Within DFT-r2SCAN, MgAgAs (space group P4/nmm) is found to have a lowest Γ-point phonon frequency excluding acoustic modes (imaginary reported as negative) of 55.96 1/cm.
Within DFT-PBEsol, Cs₂TeS₂ (space group Cmc2₁) is found to have a lowest Γ-point phonon frequency excluding acoustic modes (imaginary reported as negative) of 38.39 1/cm.
LaFe₂Ge₂ (space group I4/mmm) (ε_[100] = +1.6%, uniaxial) was studied in DFT-PBEsol, where its atomic volume equals 16.8 Å3/atom.
Cd7S5Se2 (space group R3m) was studied in DFT-PBEsol, where its lowest Γ-point phonon frequency excluding acoustic modes (imaginary reported as negative) equals 20.81 1/cm, its orientation-averaged phonon thermal conductivity at 300 K equals 6.652 W m-1 K-1, its κ_L (⊥ c, 300 K) equals 6.840 W m-1 K-1 and its average lattice thermal conductivity of the isotopically pure crystal at 300 K equals 6.855 W m-1 K-1.
InZrTe (space group P4/nmm) was studied in DFT-PBEsol, where its electronic density of states near the Fermi level (within about 0.2 eV) equals 0.524 states/eV per atom, its elastic stiffness c11 equals 47.30 GPa, its elastic stiffness c12 equals 58.38 GPa, its elastic stiffness c13 equals 13.87 GPa, its elastic stiffness c33 equals 39.43 GPa and its elastic stiffness c44 equals -11.14 GPa.
AgIn₂NiBiSb (space group C2) was studied in DFT-PBEsol, where its atomic volume equals 21.3 Å3/atom.
Zr₃MnO (space group Pm3̄m) was studied in r²SCAN+rVV10, where its magnetization M equals 0.56 μB/atom.
Mg₃ZnGe₂O₈ (space group R3̄m) was studied in HSE06+BSE, where its refractive index at 589 nm including excitonic effects equals 1.874.